AlZnNi4 in C2/m, monoclinic, (1 0 0) surface plane, 3.8 Å film by DFT-PBEsol -> D(E) averaged from about 0.2 eV below to about 0.2 eV above EF 1.061 states/eV per atom
BSF in Amm2, orthorhombic, neutral S self-interstitial, 24-atom cell, from the pure elements by r2SCAN+D3(BJ) -> energy of formation 0.97 eV
chalcopyrite SnCdSb2 by DFT (LDA) -> mean atomic volume 33.2 Å³/atom
Zn2Pb3S5 in C2/m, monoclinic, (0 1 0) surface plane, 8.2 Å film by DFT-HSE06 -> theoretical direct band gap 2.176 eV
MgK2H3F in Immm, orthorhombic by DFT-PBEsol -> hole effective mass (harmonic mean over directions) 1.624 m_0, modulus of rigidity (Hill average) 19.73 GPa, aggregate Young's modulus Y (VRH) 48.02 GPa, Voigt-Reuss-Hill Poisson ratio ν_VRH 0.217, longitudinal wave speed cL in a polycrystal 5.326 km/s
GaRu4Nb3 in R-3m, rhombohedral by DFT-HSE06 -> D(E) averaged from about 0.4 eV below to about 0.4 eV above EF 0.663 states/eV per atom, modulus of rigidity (Hill average) 63.21 GPa, aggregate Young's modulus Y (VRH) 175.5 GPa, elastic constant C11 409.3 GPa, elastic constant C12 196.0 GPa, elastic constant C13 192.7 GPa
Ba4GeBr4 in C2/m, monoclinic, (0 0 1) surface plane, 10.0 Å film by HISS+SOC -> conduction band minimum below the vacuum level 2.15 eV
ordered HfAs0.5P0.5 in R3m, rhombohedral, Zr on the Hf site (site 2 of 2), 1 in 26 by DFT-r2SCAN -> D(E) averaged from about 0.4 eV below to about 0.4 eV above EF 0.180 states/eV per atom
L10 RhV, (1 0 1) surface plane, 10.8 Å film by DFT-r2SCAN (remark: doubtful: the cells may differ in a second way, such as a distortion that only some of them made, so their differences needn't come from the stated change) -> D(E) averaged from about 0.2 eV below to about 0.2 eV above EF 0.829 states/eV per atom
Sc3GeN in P4/mbm, tetragonal by DFT-PBEsol -> D(E) averaged from about 0.2 eV below to about 0.2 eV above EF 0.729 states/eV per atom
Al5Cu4Co in C2/m, monoclinic, (1 0 0) surface plane, 10.0 Å film by r2SCAN+rVV10 (remark: doubtful) -> D(E) averaged from about 0.2 eV below to about 0.2 eV above EF 0.421 states/eV per atom
NiFe3 in R-3m, rhombohedral, (0001) surface plane, 4.8 Å film by DFT-r2SCAN -> net magnetic moment μ 2.38 μ_B/atom
Al3NiTi12 in P4/mmm, tetragonal, Ge on the Al site (site 2 of 2), 1 in 6 by optB88-vdW -> D(E) averaged from about 0.4 eV below to about 0.4 eV above EF 1.261 states/eV per atom
Cu4Mg2Ca in I4/mmm, tetragonal, (1 0 0) surface plane, 16.4 Å film by SG4 -> theoretical energy band gap 0.00 eV
CuPN2 in I-42d by PBE0 -> theoretical maximum bandgap in the neighbourhood of the Fermi energy 4.086 eV, theoretical energy of the lowest unoccupied state relative to the highest occupied state 4.086 eV
Ga3CuAu4La2 in P-4m2, tetragonal by WC -> D(E) averaged from about 0.4 eV below to about 0.4 eV above EF 0.551 states/eV per atom